Computed values

| Formula | Space group | Case | Method | Remark | Result |
|---|---|---|---|---|---|
| non-crystalline In–Ga–Zn oxide with [In]:[Ga]:[Zn] = 5:1:6 | - | In atom (with a share of the trapped electrons; neighbours O at 2.10, 2.29 and 2.31 Å; nearest metal In at 3.26 Å; 1.68 Å from the defect) at an O vacancy holding one H (charge -1; as H on metal; the missing O was bonded to 1 In, 1 Ga and 1 Zn; nearest metals In at 1.7 Å, In at 2.0 Å, In at 2.3 Å, Zn at 2.3 Å and Zn at 3.7 Å) | r2SCAN ΔSCF | not checked against measurements; a learned potential made the glass; the structure isn't a minimum in HSE06; metals trap two of the electrons, and in HSE06 such forms are almost never as stable as charge +1; without the cell's charged background, about 0.2 eV higher per unit of positive charge | ΔE$_B$(In 3d) with respect to the pristine-film In average -0.31 eV |
| H-free amorphous silicon oxycarbide with 9 at.% C (Si$_{42}$C$_{10}$O$_{64}$ model) | - | one Cl2 molecule | r2SCAN on r2SCAN+rVV10 geometries | not checked against measurements; the glass is a bond-switching model; for the intact gas, which may also react with the glass | E$_{sol}$ (most stable site, vs. free gas, < 0 if bound, median of 5 cells) -0.24 eV |
| one added water molecule (whole or as two hydroxyls) in amorphous In-Ga-Zn oxide (In:Ga:Zn = 1:2:1) | - | at a site beside a void where it rests at charge 0 as two hydroxyls, with O bonded to Zn at 2.02 Å, Ga at 2.05 Å, Ga at 2.05 Å, and O bonded to Zn at 2.03 Å, In at 2.12 Å, Fermi level at the conduction band minimum, against water vapour | DFT (r2SCAN) | a learned potential made the glass; not checked against measurements, and a related check on crystals missed; without dispersion; one site in one model | ΔE$_f$ (charge 0) -1.22 eV |
| substitutional Zr on the Ti site at the 180° domain wall lying in the (100) plane of tetragonal PbTiO$_3$ | - | biaxially clamped to SrTiO$_3$ along a and b, defect charge state 0, located at (0.5, 0.5, 0.5) of the paraelectric parent cell, periodic wall area 145 Å² per defect | PBEsol on r2SCAN+rVV10 geometries | not checked against measurements | defect-to-DW binding energy (positive means attraction) 0.073 eV; magnitude of the defect energy difference between the two domains 0.000 eV |
| one Hf atom on free-standing monolayer 1H-WS2 with two neighbouring empty S columns | - | - | rev-vdW-DF2 on r2SCAN+rVV10 geometries | not checked against measurements; leaving the opening costs more | out-of-plane migration barrier through the layer from the landing site 3.51 eV |
| tetragonal rutile SnO$_2$ | - | Ga$_{Sn}$, charge +1, spin 1, about C2v symmetry, nucleus: Sn with 6 O at 2.05 to 2.09 Å, 4.86 Å from the atom with the most spin, mean of 4 alike | DD-PBE0 on HSE06 geometries | the isotropic part lacks core polarization | a$_{iso}$(¹¹⁹Sn) 6.50 MHz; ¹¹⁹Sn dipolar hyperfine coupling T (A∥ = a$_{iso}$ + 2T) -0.34 MHz |
| gas-phase dissociative ionization e⁻ + VO(OMe) → V(OMe) + O⁺ + 2 e⁻ | - | - | CCSD(T)//ωB97X-D3(BJ) | not checked against measurements; a large triples correction | thermodynamic threshold (T = 0 K) 20.22 eV |
| ordered Hf$_{0.5}$Zr$_{0.5}$O$_2$ | P2$_1$, No. 4 | P$_{Zr}$, ordered compound, μ$_i$ set to the pure elements | hybrid DFT (HSE06) | a hybrid suits this metal reservoir poorly; not checked against measurements | energy of defect formation with the Fermi level at the gap centre 6.53 eV; most stable charge state with the Fermi level at midgap 1 e; formation energy (charge +1, Fermi level at VBM) 3.66 eV; formation energy (charge -1, Fermi level at VBM) 10.32 eV |
| chromium-doped HfO$_2$ in the polar Pca2_1 phase, Cr on 18.8% of cation sites with compensating V_O on 4.69% of O sites | - | mechanically free, single Hf$_{26}$Cr$_6$O$_{61}$ SQS, monodomain, long axis as 1, polarization as 3, sign of P taken from the fluorite reference | DFT (PBEsol) | not checked against measurements | elastic tensor component C$_{44}$ 77 GPa; elastic tensor component C$_{55}$ 49 GPa; elastic tensor component C$_{66}$ 86 GPa |
| Mo(CO)6-adsorbed hydroxylated m-HfO2 (-111) surface, 2.3 bridging and 2.3 terminal OH groups/nm² | - | coverage 0.76 per nm², intact | RPA+rSE@PBEsol//r2SCAN+rVV10 | not checked against measurements; a bond of the surface opens | E$_{ads}$ (negative for stable adsorption) -1.01 eV |
| α-cristobalite SiO$_2$(101) slab with a surface F density of 4.9 atoms/nm² | - | O atom (bonded to O and Si of the surface) of adsorbed atomic O, at a coverage of 0.61/nm² | r2SCAN ΔSCF on r2SCAN+rVV10 geometries | its lab check passed, but had no case like this; a bond of the surface opens | initial-state O 1s chemical shift referenced to the substrate signal 1.39 eV |
| regular Si-Si bond near the nitrogen-incorporated SiO$_2$/Si(001) interface | - | 1.2 Å into the Si from interface 1, total charge 0, reaction: Si-Si + HF → Si-F + H-Si | HISS | one path at one site in one model; not checked against measurements | activation energy of the forward reaction 1.80 eV; reverse barrier 1.99 eV; total-energy change from initial to final state -0.19 eV |
| product complex of the gas-phase reaction Zr(N(CH3)2)4 + SiH3OH → Zr(N(CH3)2)3(OSiH3) + HN(CH3)2 | - | singlet; second reactant: a molecular model of a lone silanol, in its smallest model; surface modeled: silica | PW6B95-D3(BJ)//ωB97X-D3(BJ) | not checked against measurements | relative enthalpy at 298 K (vs. separated reactants) -155.2 kJ/mol |
| NiSi$_2$ | Fm$\bar{3}$m, No. 225 | freestanding 1.14 nm thick membrane with (110) surface orientation, made, 6-monolayer film, J ∥ [001], 300 K | PBEsol on rescaled r2SCAN geometries | not checked against measurements | ballistic conductance per unit width 7.69 G₀/nm; ballistic conductance per unit cross-sectional area 0.521 ×10¹⁵ S/m²; ratio of ballistic conductance per cross-sectional area to that of the bulk 0.943; conductivity normalised by its bulk value at the same constant τ 0.828 |
| SiC | P6$_3$mc, No. 186 | H_i at the (0001) triple Shockley SF (5,3), 4H polytype, Zhdanov notation read towards the Si face, charge state +1 | HSE06 on r2SCAN geometries (VASP) | not checked against measurements; a relaxation didn't converge; uncertain by about 0.01 eV from the potential step across the fault | ΔE$_{seg}$ (most stable site in or adjacent to the polar fault vs. the side where the guest is lower in energy, < 0 if bound) 0.075 eV |
| adlayer of Cp on Si-terminated hexagonal MoSi2(10-11) | - | lateral cell area: 1.78 nm² | optB88-vdW//rev-vdW-DF2 | not checked against measurements; lies above a mixture of thinner and denser layers in rev-vdW-DF2 | adlayer formation energy per adsorbate at 1.1/nm², with gaseous CH$_4$ and H$_2$ as reference states 5.54 eV |
| [TaO(C$_3$H$_2$O$_4$)(OH)$_2$(H$_2$O)]- in aqueous media | - | distorted octahedral, singlet, ligand bound by 2 carboxyl O; ligand, in any protonation state: malonate | ωB97M-V/SMD//B3LYP-D4 with no outer waters | - | q$_{IAO}$(Ta) 1.89 e; intrinsic atomic orbital charge on the malonate ligand -1.33 e; average intrinsic atomic orbital (IAO) charge per OH ligand -0.45 e; IAO-derived charge of the aquo ligand 0.13 e; net charge on the oxo O atom from IAO population analysis -0.79 e; charge of the most positive hydrogen atom in the intrinsic atomic orbital basis 0.433 e |
| zinc-blende AlP | F-43m | interstitial Si, charge +2, no free-carrier scattering, 1e20 defects/cm³ | r2SCAN + T-matrix and Boltzmann transport | this method missed its lab check on dopants that give free carriers; the defect's scattering is probably a little low; rough, as an atom is too loosely held to be harmonic | thermal conductivity (lattice part, 200 K) 49.8 W/(m K); thermal conductivity (lattice part, 400 K) 32.4 W/(m K); thermal conductivity (lattice part, 600 K) 24.3 W/(m K) |
| W(110) with adsorbed WCl$_6$ | - | - | r2SCAN+rVV10//rev-vdW-DF2 | the same calculation in rev-vdW-DF2 missed its lab check on binding energies; some starts fell apart, so it may be short-lived | Gibbs adsorption energy within the harmonic approximation at 200 °C and 10 Pa -2.59 eV; Gibbs adsorption energy within the harmonic approximation at 300 °C and 10 Pa -2.35 eV; Gibbs adsorption energy within the harmonic approximation at 400 °C and 10 Pa -2.12 eV |
| single iridium adatom on Ir(111) under a 3% biaxial compressive strain | - | - | r2SCAN+rVV10 | not checked against measurements | E$_d$ (hopping, easiest direction) 0.313 eV |
| bulk AlF3 | R-3c | etch reaction AlF3(s) + 2 HCl(g) → AlFCl2(g) + 2 HF(g) | HSE06-D3(BJ)//r2SCAN+rVV10 | only r2SCAN+rVV10 has a lab check's verdict | net reaction energy per atom removed 3.45 eV |
| bare Si(001)-2×1 | - | band of the antisymmetric C-H stretch of CH3 bonded to Si (2 modes per cell) at the reacting site after the step SiH3CH3(g) → SiH2CH3* + H* (at neighbouring atoms of two dimers in one row (bare Ge and bare Ge)), A$_{cell}$ = 2.4 nm² | r2SCAN+rVV10 | not checked against measurements; this method's intensities are noisy on Si and Ge, and weak ones by twofold or more; the product may have lower forms | integrated IR absorption intensity per cell, polarised along the surface normal 0.5 km/mol |
| SiMe3Cl adsorbed on fluorinated bixbyite Y2O3(111), with 3.1 bridging F per nm² | - | coverage 0.52 per nm², reacted: split into SiC3H9 (on O) and Cl (on Y), 1 Si-Cl bond opened | HSE06-D3//r2SCAN+rVV10 | not checked against measurements; other products may be lower | adsorption energy with surface reaction, referenced to the gas-phase molecule (exothermic negative) -2.29 eV |
| RuAl | Pm$\bar{3}$m, No. 221 | Re$_{Al}$ | LAK + defect scattering theory | not checked against measurements | residual resistivity per atomic percent in the dilute limit 5.31 μΩ cm per at.% |
| monoclinic ZrO2 | P21/c | interstitial Cu | r2SCAN with HSE06 band edges | a lower state may be missing | 0–0 transition energy for electron capture starting from charge state +2 2.84 eV; Franck–Condon relaxation energy on electron trapping by the +2 charge state 1.24 eV; mean energy of the phonons coupled to electron capture by a center of charge +2 53 meV; classical ΔE$_b$ for nonradiative electron capture at charge +2 0.52 eV; luminescence band width at 300 K for capture of an electron by the defect with charge +2 0.69 eV |
| CdTe | F$\bar{4}$3m, No. 216 | slip by 1/2[1$\bar{1}$0] on the (111) plane, shuffle set, 2% biaxial tensile strain in the slip plane | DFT (r2SCAN) | not checked against measurements | γ$_{usf}$ with in-plane atomic positions held fixed and relaxation along the plane normal 518 mJ/m²; normalized displacement at the GSFE curve maximum, with atoms relaxed only normal to the fault plane 0.5; peak restoring shear stress from the GSFE curve, normal-only relaxation 3.76 GPa |
| aqueous cleavage of the Si-Si bond of SiH3-SiH3 (a cluster model of silicon) by water (helped by H3PO4) | - | 3 extra explicit H2O, [etchant] = 1 M, direct route, no adduct | ωB97M-V/C-PCM//B3LYP-D4 | this method missed its lab check; the change with temperature is unreliable | log10 k (Eyring, per bond, k in s⁻¹, 80 °C, 1 M etchant) -11.0; log10 k (Eyring, per bond, k in s⁻¹, 160 °C, 1 M etchant) -8.3 |
| a Ge dangling bond (backed by two Ge and one O) near the interface of GeO2 on Ge(001) | - | 0.9 Å into the Ge from interface 1, total charge 0, reaction: Ge-H → bare Ge + H on a nearby anion | r2SCAN + harmonic transition-state theory | one path at one site in one model; only H's modes are counted; no tunnelling; not checked against measurements | factor by which the forward reaction is faster with hydrogen than with deuterium at 125 °C 2.3; factor by which the forward reaction is faster with hydrogen than with deuterium at 400 °C 1.8 |
| interstitial hydrogen close to the interface between Al$_2$O$_3$ and GaN(0001) | - | 5.1 Å into amorphous Al$_2$O$_3$ from interface 1, Ga face (0001) of GaN against Al$_2$O$_3$, bonded to 1 O at charge +1 and to 1 Al at charge -1 | hybrid DFT (HSE06) | one site in one model; one charge is only metastable; includes a wider rearrangement of the stack; the H stays a proton, with its electrons on the stack's own atoms; this method missed its lab check; includes rebonding | trap energy E$_T$ − E$_v$ in GaN band-edge reference, vertical transition 0 → +1 2.41 eV; lattice relaxation energy following the vertical 0 → +1 transition 2.63 eV; ΔQ between the relaxed geometries of charge states +1 and 0 6.9 amu^½ Å |
| BAs | F$\bar{4}$3m, No. 216 | 30° partial dislocation of Shockley type, Burgers vector 1/6⟨112⟩, line along ⟨110⟩, glide plane (111), core structure: glide set, with its core atoms paired along the line, dipole array with cores 16 Å apart | DFT (r2SCAN) | the same calculation in HSE06 missed its lab check | highest occupied level relative to the bulk VBM, over both cores (bulk band gap 1.4 eV) 0.11 eV; LUMO energy above the bulk valence-band edge, both cores considered, with a bulk bandgap of 1.4 eV 0.70 eV |
| gaseous RhF2Cl | - | name: chlorodifluororhodium | PBE0-D3(BJ)//ωB97X-D3(BJ) | not checked against measurements; a ground state's spin is unsure | adiabatic electron affinity 3.51 eV; vertical detachment energy (VDE) of the anion 3.84 eV |
| a single Cu adatom on Mo(110) with Ni in a quarter of its top layer | - | - | DFT (PBEsol) | not checked against measurements; the added element's arrangement is assumed | E$_d$ (hopping, easiest direction) 0.548 eV |